DFT results

r2SCAN+rVV10, harmonic run on Cs2RbBi2Ta3O12 [P21/m] finished: lowest optical phonon at Γ (negative if imaginary) by r2SCAN = 15 cm⁻¹, highest phonon at Γ without the LO shift by r2SCAN = 907 cm⁻¹, lowest phonon among the waves that double the cell (negative if imaginary) by r2SCAN = 1 cm⁻¹, most imaginary phonon (negative, or 0 if there is none) by r2SCAN = 0 cm⁻¹, top of the phonon spectrum by r2SCAN = 907 cm⁻¹, mean phonon frequency by r2SCAN = 298 cm⁻¹
r2SCAN, harmonic run on In8Ge6BPO28 [Cm] finished: lowest optical phonon at Γ (negative if imaginary) by r2SCAN = 36 cm⁻¹, highest phonon at Γ without the LO shift by r2SCAN = 1176 cm⁻¹, lowest phonon among the waves that double the cell (negative if imaginary) by r2SCAN = 42 cm⁻¹, most imaginary phonon (negative, or 0 if there is none) by r2SCAN = 0 cm⁻¹, top of the phonon spectrum by r2SCAN = 1189 cm⁻¹, mean phonon frequency by r2SCAN = 407 cm⁻¹